Computed values

compound, symmetry, method, smallest principal effective mass of holes [m_0], highest hole effective mass in any crystal direction [m_0], depth of the highest opposite-spin valence state below the valence band maximum [eV], separation ΔE between the top valence band and the next lower band at the hole band edge [eV]
LiSr2ReN4, P21/m, r2SCAN+rVV10, 0.88, 8.03, 0.00, 0.45